Cd3MgS2Te2 (space group Pmm2), +1.6% biaxial strain in the (100) plane by DFT-r2SCAN → electron effective mass 0.14 m_e
Cd6 Pb2 S7 Se1 (space group P3m1) by TASK → hole mass (harmonic mean over directions) 0.525 m_e
Au2 Ni1 Pd3 (space group P4/mmm), spins alternating (001) planes by BLYP (remark: doubtful: it includes the strain energy of another functional's geometry) → energy relative to the ferromagnetic start 8.03 meV per Ni atom
Cs2 I6 Na1 V1 (space group P-3m1), +4.5% shear strain between [1-100] and [0001] by MS0 (remark: doubtful: the average over energy may be far from the value at the Fermi level itself, and can even change the other way) → density of states within about 0.2 eV of the Fermi level 0.527 states/eV per atom
vacancy-ordered double perovskite Cs2HfBr6 by r2SCAN+SOC → computed band gap 3.54 eV
Mn4Co3Pt (space group P4/mmm) by PET-OMat-S (machine-learned potential) → volume 12.5 Å³/atom
Al2 O5 Pb2 (space group Immm) by GW (G0W0@HSE06) → computed band gap 3.85 eV
wolframite-type MgMoO4 by SevenNet-l3i5 (machine-learned potential) → lowest optical phonon at the zone centre (negative if imaginary) 104.6 cm⁻¹
Fe8 S4 Se3 Te1 (space group I4mm) by mBEEF → density of states within about 0.4 eV of the Fermi level 0.591 states/eV per atom
MgGaAlSe2TeS (space group P1), P1 order with 50% unlike pairs by B1WC → computed band gap 2.55 eV
O6 Rh1 Ru1 Sr2 (space group R-3) by mBEEF (remark: doubtful: it includes the strain energy of another functional's geometry) → formation energy -2.00 eV/atom
WGe2 (space group I4/mmm), +3.6% biaxial strain in the (001) plane, other dimensions held by DFT-HSE06 → computed band gap 0.00 eV